formula; space group; system; functional; remark; result
non-crystalline In–Ga–Zn oxide with [In]:[Ga]:[Zn] = 3:2:1; -; "Ga atom (neighbours O at 1.88, 1.91, 1.91 and 2.00 Å; H at 1.69 Å; nearest metal Zn at 2.91 Å; 1.69 Å from the defect) at interstitial H (charge -1; as H on metal; nearest metals Ga at 1.7 Å, In at 2.1 Å, In at 2.1 Å, In at 2.9 Å and Ga at 3.2 Å)"; r2SCAN ΔSCF; "not checked against measurements; a learned potential made the glass; usually not the lowest form at this charge; without the cell's charged background, about 0.2 eV higher per unit of positive charge"; core-electron binding energy shift ΔCEBE of Ga 2p from the Ga mean in the defect-free film -0.14 eV
h-BN; P63/mmc; Al on B's site next to N on B's site, at the measured lattice, charge -1, spin 1/2, about C1 symmetry, nucleus: N with 3 B at 1.43 to 1.48 Å, 1.48 Å from the atom with the most spin, the higher in isotropic coupling's size of 2 such; r2SCAN on HSE06 geometries; "this charge is never the stable one; a lower, rearranged state exists; in a test radical the isotropic part was over 25% off the all-electron value"; "¹⁴N isotropic hyperfine coupling constant 12.5 MHz; axial part b of the ¹⁴N hyperfine interaction (A∥ = a_iso + 2b) 2.27 MHz"
the reaction SiCl4* → SiCl3* + Cl* on Si-terminated Mo3Si(110) precovered with 11.8 N per nm²; -; 1.35 nm² cell; harmonic transition-state theory on r2SCAN+rVV10//rev-vdW-DF2; "the same calculation in rev-vdW-DF2 missed its lab check on clean surfaces' barriers; the layer has a lower arrangement that the search missed; the surface itself rearranges; counts from the reactant's rearranged layer; may include a further rebuilding of the surface"; log₁₀ of the reaction probability per gas-surface collision at 300 °C, without blocking by the layer -2.6
zinc blende AlN with Zn on 4.17% of the cation sites and Ge on 4.17% of the cation sites; -; stress-free, one quasi-random Al44Zn2Ge2N48 cell; r2SCAN+rVV10; -; volume per cation 20.96 Å^3
HfSiO4; I41/amd; P on Si's site next to a vacancy of O, charge 0, spin 1/2, about Cs symmetry, nucleus: Si with 4 O at 1.63 Å, 7.21 Å from the atom with the most spin; HSE06; "this charge is never the stable one; the isotropic part lacks core polarization"; "A_iso(²⁹Si) -10.6 MHz; A_dip(²⁹Si) (A∥ = A_iso + 2A_dip) -0.61 MHz"
the gas-phase dissociative ionization e⁻ + Mn(SiH3)(CO)4 → Mn(SiH3)(CO)3⁺ + CO + 2 e⁻; -; -; ωB97M-V//ωB97X-D3(BJ); "not checked against measurements; far from the other functionals; a ground state's spin is unsure"; thermochemical reaction threshold ΔE(0 K) 8.27 eV
(101)-oriented alpha-cristobalite SiO2 with 4.9 Q3 Si-OH surface sites per nm²; -; "band of the O-C stretch of CH3 bonded to O (the 2nd highest in wavenumber of 3 such; one mode per cell) at the reacting site before the step O-Hf(OMe)3* + H2O → O-Hf(OH)(OMe)2* + MeOH (earlier: Hf(OMe)4 monomer binds at O-H and loses OMe as MeOH), 1.6 nm² cell"; r2SCAN+rVV10; not checked against measurements; absolute IR intensity A per cell (E-field perpendicular to the surface) 45 km/mol
initially bare tetragonal SrTiO3(001), SrO-ended, after replacing 0.8 O per nm² by 2 Cl each; -; reaction O(surface) + Cl2(g) → 2 Cl(surface) + 1/2 O2(g), 1.21 nm² cell; RPBE//r2SCAN+rVV10; not checked against measurements; mean reaction energy between zero coverage and this coverage -2.79 eV